Ir4SbAs3Te4 in #1 / DFT-LDA (remark: doubtful: it includes the strain energy of another functional's geometry) / enthalpy of mixing ΔH_mix from the Pca21 end members IrAsTe and IrSbTe: 18.64 meV/atom